DFT results

| crystal | symmetry | case | method | result |
|---|---|---|---|---|
| CuAl3Sb2Te2 | Pmc21, #26 | - | r²SCAN | lattice thermal conductivity along a at 300 K by the Boltzmann equation in r2SCAN 14.17 W/(m K); lattice thermal conductivity along b at 300 K by the Boltzmann equation in r2SCAN 8.27 W/(m K); lattice thermal conductivity along c at 300 K by the Boltzmann equation in r2SCAN 11.29 W/(m K); free path beyond which half of the heat is carried at 300 K by the Boltzmann equation in r2SCAN 157.1 nm; mean lattice thermal conductivity with one isotope of each element at 300 K by the Boltzmann equation in r2SCAN 11.48 W/(m K); share of the heat-carrying phonons' scattering that is by four-phonon collisions at 300 K by the Boltzmann equation in r2SCAN 14.7 % |
| Mg3Zn(O2)4 | R-3, #148 | - | r²SCAN | formation energy -1.62 eV/atom |
| IrSbS3 | Pnma | temperature: 600, bands: hse06, carriers: electrons, doping: 19 | strained cells' stresses (r2SCAN) | longitudinal modulus, as AMSET was given it 107 GPa |
| Rb2CdZn2Sn2Sb6 | I-42m, #121 | - | HSE06 | calculated band gap 0.84 eV |